Calculated properties

With rev-vdW-DF2, we obtain for NbPI (space group P-6m2) (at 1.5 GPa) a cell volume per atom of 22.2 A^3/atom.

With PET-OMat-S (machine-learned potential), we obtain for the Pt-Fe compound Pt3Fe (space group Pm-3m) (on the lattice of Ni3Fe) a bulk modulus K of 897 GPa.

With PBE+D3(BJ), we obtain for SnSi5C6 (space group R3) (+1.6% biaxial strain in the (0001) plane, other dimensions held) (remark: doubtful) an electron effective mass m* of 0.33 m_0.

With PBE+D3(BJ), we obtain for chromium trioxide (CrO3) (space group Ama2) (-2.4% biaxial strain in the (001) plane) (remark: doubtful: the k-points may have missed a band edge, or a crossing of bands) an electron effective mass m* of 5.93 m_0.

With SevenNet-0 (machine-learned potential), we obtain for Zn2Hg2SeTe3 (space group Pmm2) a minimum optical phonon frequency ω_min at the Γ point (imaginary modes negative) of 25.19 cm⁻¹.

Calculations on CsCl-type SiRu (space group Pm-3m) (+0.8% biaxial strain in the (001) plane) with PBEsol yield an E_strained − E_unstrained of 2.864 meV per atom and an avg. in-plane stress (+ = tension) of 4.666 GPa.

Calculations on Pt3Au (space group Pm-3m) with r²SCAN yield a density of states within about 0.2 eV of the Fermi energy of 0.935 states/eV per atom and an average band velocity magnitude at EF of 4.389 10⁵ m/s.

With rev-vdW-DF2, we obtain for TaW2MoS8 (space group Pmm2) (on the lattice of TaW2MoSe8) a density of states within about 0.4 eV of the Fermi energy of 0.269 states/eV per atom.

Calculations on magnesium manganese sulfide (MgMn4S6) (space group R-3) (-2.4% biaxial strain in the (0001) plane) with PBEsol yield a computed Eg of 0.00 eV.

With PBE, we obtain for Zr2TiSiO8 (space group Cmmm) (remark: doubtful) an electron effective mass m* of 1.60 m_0.

Calculations on a sheet of W2Se3Te (-2% biaxial strain in its plane) with MACE-MPA-0+D3(BJ) (machine-learned potential) yield an E_strained − E_unstrained of 11.65 meV per atom and a mean in-plane stress (σxx + σyy)/2 (negative in compression) of -2.909 N/m.

With SevenNet-0 (machine-learned potential), we obtain for Sn3Ge4Se4Te3 (space group R3m) an elastic modulus C44 of 14.57 GPa, a Poisson's ratio (Hill) of 0.305, a polycrystalline longitudinal elastic wave velocity vl of 3.094 km s⁻¹, a speed of sound (shear waves, polycrystal) of 1.640 km s⁻¹ and a Debye characteristic temperature from elastic data of 179.6 K.

Calculations on cesium lead cadmium bromide (Cs2PbCdBr6) (space group P4/mmm) (at 1.5 GPa) with PBE yield a unit-cell parameter a of 5.741 angstrom, a unit-cell parameter c of 11.25 angstrom, a calculated density of 4.767 g/cm^3, an average nearest-neighbor distance ⟨dNN⟩ of 3.017 angstrom and an average nearest-neighbor distance at the 6-coordinate Cd site of 2.803 angstrom.

With LDA, we obtain for scandium indium gallium nitride (Sc2In2GaN5) (space group R3m) (-0.75% biaxial strain in the (0001) plane) an electron effective mass m* of 0.47 m_0.

Calculations on ScP (space group Fm-3m) (on the lattice of ScAs) with PBEsol (remark: without LO-TO splitting) yield a highest phonon wavenumber at q = 0 (without LO–TO splitting) of 264 cm⁻¹.

Calculations on Ba4SnZr5O15 (space group Cmmm) with PBEsol yield a computed direct band gap of 3.062 eV.

Calculations on lead aluminum titanium oxide (PbAl2TiO6) (space group I-42m) (at 10 GPa) with r²SCAN yield a computed direct band gap of 1.368 eV.

Calculations on indium aluminum nitride (InAl5N6) (space group P3m1) (at 20 GPa) with PBEsol yield a cell volume per atom of 10.3 A^3/atom.

Calculations on iron selenide (FeSe) (space group P4/nmm) (-1.5% biaxial strain in the (001) plane) with LDA (remark: doubtful) yield a density of states within about 0.2 eV of the Fermi energy of 0.781 states/eV per atom and an average band velocity magnitude at EF of 2.492 10⁵ m/s.

With PET-OMat-S (machine-learned potential), we obtain for cesium silver indium bromide (Cs2AgInBr6) (space group P4/mmm) a cell volume per atom of 36.0 A^3/atom.

Calculations on zinc silicon nitride (ZnSiN2) (space group P3m1) (at 9 GPa) with LDA yield a cell volume per atom of 9.8 A^3/atom.

With PBE, we obtain for copper gallium tungsten oxide (CuGaW2O8) (space group P2) (-1% uniaxial strain along [100]) (remark: doubtful) a hole conductivity effective mass (directional harmonic mean) of 3.176 m_0.

With PBEsol, we obtain for vanadium tantalum niobium carbide (VTa2NbC4) (space group Pmm2) a bulk modulus K of 327 GPa.

With LDA, we obtain for scandium bismuth manganese oxide (ScBiMn2O6) (space group R3) a magnetization M of 0.80 μ_B/atom.

With PBE, we obtain for InGaSTe (space group Pm) (+2.4% biaxial strain in the (001) plane, other dimensions held) an average nearest-neighbor distance ⟨dNN⟩ of 2.572 angstrom, a shortest bond length from Ga to its first coordination sphere of 2.397 angstrom and a longest Ga bond length in the first coordination shell of 2.713 angstrom.

With PET-OMAD-S+D3(BJ) (machine-learned potential), we obtain for Sn5S3Se7 (space group Cm) (remark: without LO-TO splitting) a highest phonon wavenumber at q = 0 (without LO–TO splitting) of 290 cm⁻¹.

With r²SCAN, we obtain for tungsten rhenium selenide (WReSe4) (space group P-6m2) a density of states within about 0.2 eV of the Fermi energy of 0.366 states/eV per atom, a spin polarization near the Fermi level of 75.40 % and a highest spin moment of any atom of 0.897 μB.

With r²SCAN, we obtain for alpha-NaOH (space group Cmcm) (+4.5% biaxial strain in the (001) plane) a hole conductivity effective mass (directional harmonic mean) of 1.508 m_0, an E_strained − E_unstrained of 7.058 meV per atom and an avg. in-plane stress (+ = tension) of 2.498 GPa.

Calculations on a 2D sheet of boron nitride (BN) (+1.6% biaxial strain in its plane) with LDA (VWN) yield a computed direct band gap of 4.446 eV.

Calculations on the Pt-Cd-Ga compound Pt3Cd3Ga2 (space group Pmm2) with optB86b-vdW yield a cell volume per atom of 18.1 A^3/atom.

With PBEsol, we obtain for zinc cadmium fluoride (Zn3CdF8) (space group Pm-3m) a computed Eg of 2.87 eV.

With PET-MAD-S 1.6 (machine-learned potential), we obtain for PbGe3Si2N8 (space group C2) a Hill-averaged shear modulus GH of 99.83 GPa and a Hill Young's modulus EH of 257.1 GPa.